Within GGA-PBEsol, Mo2Co in Fm-3m (3 GPa) is found to have an electronic DOS in a window of about ±0.2 eV centered on the Fermi energy of 1.225 states/eV per atom and a mean carrier speed at the Fermi energy of 3.491 10⁵ m/s.